DFT results

r²SCAN run on YbTiSbO6 in P312 finished: electric field gradient Vzz at Ti = 1.87 ×10²¹ V/m², electric field gradient asymmetry η at the titanium nucleus = 0.00, Ti NQCC (absolute value) = 11.1 MHz, Ti NQR frequency ν_NQR (highest line) = 2.39 MHz, electric field gradient Vzz at Sb = 2.87 ×10²¹ V/m², electric field gradient asymmetry η at the antimony nucleus = 0.00
r2SCAN+U run on Ba3MnFe2O8 in P-3m1 finished: electric field gradient Vzz at Mn = -0.48 ×10²¹ V/m², electric field gradient asymmetry η at the manganese nucleus = 0.00, Mn NQCC (absolute value) = 3.87 MHz, Mn NQR frequency ν_NQR (highest line) = 1.16 MHz, electric field gradient Vzz at Fe = -9.70 ×10²¹ V/m², electric field gradient asymmetry η at the iron nucleus = 0.00
r2SCAN+rVV10 run on KSnAsS5 in Pbam finished: electric field gradient Vzz at As = -18.5 ×10²¹ V/m², electric field gradient asymmetry η at the arsenic nucleus = 0.26, As NQCC (absolute value) = 139 MHz, As NQR frequency ν_NQR (highest line) = 70.4 MHz
r²SCAN run on CaHg2CdF8 in I-4m2 finished: electric field gradient Vzz at F = -2.59 ×10²¹ V/m², electric field gradient asymmetry η at the fluorine nucleus = 0.30
r²SCAN run on CaHf₂Pd₉ in P4/mmm finished: electric field gradient Vzz at Ca = 0.28 ×10²¹ V/m², electric field gradient asymmetry η at the calcium nucleus = 0.00, Ca NQCC (absolute value) = 0.281 MHz, Ca NQR frequency ν_NQR (highest line) = 0.060 MHz, electric field gradient Vzz at Hf = -0.70 ×10²¹ V/m², electric field gradient asymmetry η at the hafnium nucleus = 0.00
r2SCAN+rVV10 run on Sr₃In₄Bi₄ in Immm finished: electric field gradient Vzz at In = 5.50 ×10²¹ V/m², electric field gradient asymmetry η at the indium nucleus = 0.91, In NQCC (absolute value) = 103 MHz, In NQR frequency ν_NQR (highest line) = 15.9 MHz
r²SCAN run on Ba₃Ag₂Sn₉ in Immm finished: electric field gradient Vzz at Ag = 2.17 ×10²¹ V/m², electric field gradient asymmetry η at the silver nucleus = 0.44
r2SCAN+rVV10 run on V₂MoS₆ in C2/m finished: electric field gradient Vzz at V = -4.71 ×10²¹ V/m², electric field gradient asymmetry η at the vanadium nucleus = 0.17, V NQCC (absolute value) = 5.93 MHz, V NQR frequency ν_NQR (highest line) = 1.27 MHz, electric field gradient Vzz at Mo = -10.2 ×10²¹ V/m², electric field gradient asymmetry η at the molybdenum nucleus = 0.34
r²SCAN run on K₂TiO₂Se in C2/c finished: electric field gradient Vzz at K = 1.10 ×10²¹ V/m², electric field gradient asymmetry η at the potassium nucleus = 0.81, K NQCC (absolute value) = 1.61 MHz, K NQR frequency ν_NQR (highest line) = 0.887 MHz, electric field gradient Vzz at Ti = 6.05 ×10²¹ V/m², electric field gradient asymmetry η at the titanium nucleus = 0.71
r2SCAN+rVV10 run on Y₂SnBi in Cmcm finished: electric field gradient Vzz at Sn = -16.3 ×10²¹ V/m², electric field gradient asymmetry η at the tin nucleus = 0.53, electric field gradient Vzz at Bi = -6.22 ×10²¹ V/m², electric field gradient asymmetry η at the bismuth nucleus = 0.31, Bi NQCC (absolute value) = 63.5 MHz, Bi NQR frequency ν_NQR (highest line) = 10.5 MHz
r²SCAN run on Mn₂Pd₃In in Cmmm finished: electric field gradient Vzz at Mn = -1.90 ×10²¹ V/m², electric field gradient asymmetry η at the manganese nucleus = 0.57, Mn NQCC (absolute value) = 15.2 MHz, Mn NQR frequency ν_NQR (highest line) = 4.32 MHz, electric field gradient Vzz at In = -0.93 ×10²¹ V/m², electric field gradient asymmetry η at the indium nucleus = 0.37
r²SCAN run on La₃Ni₇Rh₂ in R3̄m finished: electric field gradient Vzz at Rh = -4.98 ×10²¹ V/m², electric field gradient asymmetry η at the rhodium nucleus = 0.00